Formula, Symmetry, Method, Surface energy per unit area [J/m^2]
Ag3SnTe3(2-1-16), R-3, r²SCAN, 0.27